First-principles data

We ran TASK on a Si dangling bond (backed by three O) near the interface of SiO2 on Si(001) under 1.5% biaxial tension (3.6 Å from interface 2 on the amorphous SiO2 side) (remark: one site in one model; shallow levels aren't counted) and found that its single stable charge state over the full range of EF in the Si gap is 0.00 e.